formula & system & method & remark & average length of the stretching bonds [angstrom] \\
\hline
α-cristobalite SiO2(101) with 4.9 single silanols per nm² & band of the symmetric N-C stretch of CH3 bonded to N (mixed with the rock of CH3 bonded to N; Si-N stretch of N bonded to two C and Si; the higher in wavenumber of 2 such; one mode per cell) at the reacting site after the step Hf-O-H* + SiH(NMe2)3 → Hf-O-SiH(NMe2)2* + HNMe2 (earlier: HfCl4 binds at O-H and loses Cl as HCl, then H2O replaces the grafted group's Cl with OH, releasing HCl (three times)), 1.6 nm² cell & rev-vdW-DF2 & the product may have lower forms & 1.456 \\